Simulation summary

hexagonal molybdenum monophosphide, r2SCAN lattice parameters and atomic positions by r2SCAN + Boltzmann transport with a constant mean free path (remark: this method missed its lab check; the mean Hall coefficient's sign depends on the scattering that is assumed) -> ordinary RH (B ∥ a, B → 0, 295 K) 1.71 ×10⁻¹⁰ m³/C, ordinary weak-field Hall coefficient at 295 K with the field along the c axis (negative for electron-like carriers) -2.36 ×10⁻¹⁰ m³/C, ordinary Hall effect (OHE) coefficient averaged over orientations at 295 K (weak field, negative for electrons) 0.352 ×10⁻¹⁰ m³/C